DFT results

When C on O's site in HfO2 in Pca21 (on the O site with 4 Hf neighbours at a mean 2.18 Å, net spin 0 μB at charge +2 and 1 μB at charge +1, in a metastable form at charge +1) is calculated with r2SCAN (remark: it has rearranged away from the named sites; from an extrapolated curve; such barriers missed their lab check, and real ones can be far lower), the electron capture barrier Eb (classical, CCD, initial charge state q = +2) is 0.02 eV. When a Hf vacancy in ordered Hf0.5Zr0.5O2 in Pc, #7 (net magnetization 0 μB (q = -2), 1 μB (q = -3), metastable geometry for q = -3) is calculated with r2SCAN (remark: one charge is never the lowest (negative U); one vibration describes it poorly; the host also self-traps holes; from an extrapolated curve; such barriers missed their lab check, and real ones can be far lower), the classical hole trapping barrier from configuration-coordinate potential energy curves, defect charge -3 before capture is 0.24 eV. We ran HISS on an Au-for-Sn substitution in rutile tin dioxide (spin magnetic moments of 0 and 1 μB in charge states +1 and 0, respectively) (remark: from an extrapolated curve; such barriers missed their lab check, and real ones can be far lower) and found that its electron capture barrier Eb (classical, CCD, initial charge state q = +1) is 0.03 eV. We ran DD-r2SCAN on N on O's site next to Si on Ga's site in InGaZnO4 in P2/m (with its cations ordered, on the O site with 2 Ga + 2 Zn neighbours at a mean 2.03 Å, net spin 1 μB at charge +3 and 0 μB at charge +2) (remark: the pair isn't bound at some charges; the carrier changes its orbital on the way; from an extrapolated curve; such barriers missed their lab check, and real ones can be far lower) and found that its classical hole trapping barrier from configuration-coordinate potential energy curves, defect charge +2 before capture is 0.04 eV. We ran r2SCAN on a C-for-O substitution in A-lanthanum oxide (spin magnetic moments of 2 and 1 μB in charge states +2 and +1, respectively) (remark: one charge is never the lowest (negative U); from an extrapolated curve; such barriers missed their lab check, and real ones can be far lower) and found that its electron capture barrier Eb (classical, CCD, initial charge state q = +2) is 0.29 eV. We ran r2SCAN on an Au-for-Zn substitution in zinc-blende ZnSe in F-43m, #216 (spin magnetic moments of 1 and 0 μB in charge states 0 and -1, respectively) (remark: from an extrapolated curve; such barriers missed their lab check, and real ones can be far lower) and found that its classical hole trapping barrier from configuration-coordinate potential energy curves, defect charge -1 before capture is 0.26 eV. We ran r2SCAN on a nitrogen–aluminum divacancy in wurtzite aluminum nitride (spin magnetic moments of 0 and 1 μB in charge states 0 and -1, respectively) (remark: a lower electronic state was found; such barriers missed their lab check, and real ones can be far lower) and found that its electron capture barrier Eb (classical, CCD, initial charge state q = 0) is 0.89 eV and its Marcus barrier for conduction-band electron capture by the 0 charge state is 0.87 eV. When Ti on Ga's site next to a vacancy of O in beta-Ga2O3 in C2/m (on the Ga site with 6 O neighbours at a mean 2.00 Å and the O site with 3 Ga neighbours at a mean 1.87 Å, net spin 1 μB at charge +2 and 0 μB at charge +1, in a metastable form at charge +2) is calculated with HISS (remark: one charge is never the lowest (negative U); the pair isn't bound at some charges; such barriers missed their lab check, and real ones can be far lower), the electron capture barrier Eb (classical, CCD, initial charge state q = +2) is 0.41 eV and the Marcus barrier for conduction-band electron capture by the +2 charge state is 0.40 eV. When C on Si's site next to Ge on Si's site in alpha-quartz SiO2 in P3221 (net spin 1 μB at charge -1 and 0 μB at charge -2) is calculated with r2SCAN (remark: one charge is never the lowest (negative U); the same atoms are lower as another defect; such barriers missed their lab check, and real ones can be far lower), the electron capture barrier Eb (classical, CCD, initial charge state q = -1) is 0.05 eV, the Marcus barrier for conduction-band electron capture by the -1 charge state is 0.04 eV and the Eb (Marcus), hole capture, q = -2 is 1.86 eV. When a Pt-for-Si substitution in β-silicon carbide (spin magnetic moments of 1 and 2 μB in charge states +1 and 0, respectively) is calculated with DD-r2SCAN (remark: the spin is unsure; the carrier changes its orbital on the way; from an extrapolated curve; such barriers missed their lab check, and real ones can be far lower), the electron capture barrier Eb (classical, CCD, initial charge state q = +1) is 0.74 eV and the classical hole trapping barrier from configuration-coordinate potential energy curves, defect charge 0 before capture is 1.01 eV. When a H interstitial defect next to a Si-for-Al substitution in alpha-alumina (net magnetization 1 μB (q = +1), 0 μB (q = 0), metastable geometry for q = +1) is calculated with r2SCAN (remark: one charge is never the lowest (negative U); such barriers missed their lab check, and real ones can be far lower), the electron capture barrier Eb (classical, CCD, initial charge state q = +1) is 0.20 eV, the Marcus barrier for conduction-band electron capture by the +1 charge state is 0.22 eV, the classical hole trapping barrier from configuration-coordinate potential energy curves, defect charge 0 before capture is 0.36 eV and the Eb (Marcus), hole capture, q = 0 is 0.09 eV. When an As vacancy next to a Si-for-As substitution in zinc-blende gallium arsenide in F-43m, #216 (spin magnetic moments of 1 and 0 μB in charge states +1 and 0, respectively) is calculated with HSE06 (remark: one charge is never the lowest (negative U); one vibration describes it poorly; such barriers missed their lab check, and real ones can be far lower), the classical hole trapping barrier from configuration-coordinate potential energy curves, defect charge 0 before capture is 0.17 eV. We ran r2SCAN on Cr on Ti's site in tetragonal SrTiO3 in I4/mcm (net spin 1 μB at charge +1 and 2 μB at charge 0) (remark: the carrier changes its orbital on the way; depends on the cell's size; may include a distortion of the host itself; from an extrapolated curve; such barriers missed their lab check, and real ones can be far lower) and found that its classical hole trapping barrier from configuration-coordinate potential energy curves, defect charge 0 before capture is 0.01 eV. When a Mn-for-Si substitution in sinoite (disilicon dinitride oxide) (spin magnetic moments of 3 and 4 μB in charge states 0 and -1, respectively) is calculated with HISS (remark: such barriers missed their lab check, and real ones can be far lower), the classical hole trapping barrier from configuration-coordinate potential energy curves, defect charge -1 before capture is 0.57 eV and the Eb (Marcus), hole capture, q = -1 is 0.37 eV. We ran DD-r2SCAN on a vacancy of W in 2H-WSe2 in P63/mmc (net spin 2 μB at charge 0 and 3 μB at charge -1, in a metastable form at charge 0) (remark: the spin is unsure; the carrier changes its orbital on the way; from an extrapolated curve; such barriers missed their lab check, and real ones can be far lower) and found that its classical hole trapping barrier from configuration-coordinate potential energy curves, defect charge -1 before capture is 0.62 eV. We ran DD-r2SCAN on a P-for-Si substitution next to a Ge-for-Si substitution in beta-silicon nitride (net magnetization 1 μB (q = 0), 0 μB (q = -1), metastable geometry for q = -1) (remark: one charge is never the lowest (negative U); such barriers missed their lab check, and real ones can be far lower) and found that its electron capture barrier Eb (classical, CCD, initial charge state q = 0) is 0.12 eV, its Marcus barrier for conduction-band electron capture by the 0 charge state is 0.02 eV and its Eb (Marcus), hole capture, q = -1 is 1.90 eV.